{"formula": "AgIn3", "sg": "P-6m2", "xc": "AM05", "near-Fermi-level density of states (DOS, window half-width ≈ 0.2 eV) [states/eV per atom]": 0.431, "average Fermi velocity [10⁵ m/s]": 10.53}
{"formula": "(11-20) NaBeP surface", "sg": "P-6m2", "case": "d_slab = 3.7 Å", "xc": "HSE12s", "theoretical Eg (direct) [eV]": 1.657}
{"formula": "MnPt2Al4", "sg": "R-3m", "xc": "DFT (r2SCAN)", "near-Fermi-level density of states (DOS, window half-width ≈ 0.2 eV) [states/eV per atom]": 0.274, "electron spin polarization in an energy window around EF [%]": 32.68, "largest on-site spin moment [Bohr magnetons]": 3.683}
{"formula": "Ag2CdGeSTe3", "sg": "Cm", "xc": "MACE-MPA-0 (machine-learned potential)", "mean atomic volume [A^3/atom]": 31}
{"formula": "Hf2ZrS4Te2", "sg": "C2/m", "case": "isolated sheet, 1-layer slab", "xc": "HSE06+D3", "theoretical Eg [eV]": 0.6}
{"formula": "cadmium germanium phosphide chalcopyrite", "case": "Re dopant on a Cd site, 1 in every 10 substituted", "xc": "DFT (r2SCAN)", "substitution energy [eV]": 1.9}
{"formula": "Pt2AgGa2", "sg": "P4/mbm", "case": "neutral missing Pt atom, 30-atom cell, μi = μi(pure element)", "xc": "DFT (r2SCAN)", "formation energy [eV]": 1.6}
{"formula": "delta-AuSn", "sg": "P63/mmc", "case": "Ti substituting for Sn, 12.5% Ti", "xc": "DFT (r2SCAN)", "cell length a [Å]": 4.321, "unit-cell parameter c [Å]": 5.580, "change in average atomic volume [%]": -2.050}
{"formula": "Ag7Cu3", "sg": "Amm2", "xc": "DFT (r2SCAN)", "near-Fermi-level density of states (DOS, window half-width ≈ 0.2 eV) [states/eV per atom]": 0.258}
{"formula": "(110) MgIr4 surface", "sg": "I4/m", "case": "d_slab = 12.9 Å", "xc": "r2SCAN+rVV10", "work function Φ [eV]": 5.2}
{"formula": "Sc2Bi3SbTe9", "sg": "P1", "case": "neutral antisite Sb on the Bi sublattice (site 3 of 3), 30-atom cell, μi = μi(pure element)", "xc": "SCAN+rVV10", "remark": "doubtful: it includes the strain energy of another functional's geometry", "formation energy [eV]": 0.1}
{"formula": "(001) VW2Si6 surface", "sg": "C222", "case": "d_slab = 6.4 Å", "xc": "TASK", "work function Φ [eV]": 3.9}
{"formula": "(11-20) ordered Mg0.2Cd0.8S surface", "sg": "R3m", "case": "d_slab = 6.2 Å", "xc": "MACE-MPA-0 (machine-learned potential)", "E_surf [J/m^2]": 0.4}
{"formula": "Sr5Ga2", "sg": "C2/c", "case": "(100) surface, 9.0 Å film", "xc": "DFT (PBEsol)", "work function Φ [eV]": 2.4}
{"formula": "CuAuSn", "sg": "F-43m", "xc": "optB86b-vdW", "theoretical Eg [eV]": 0.0}
{"formula": "Si5C7", "sg": "Pmm2", "xc": "HSEsol", "near-Fermi-level density of states (DOS, window half-width ≈ 0.4 eV) [states/eV per atom]": 0.097}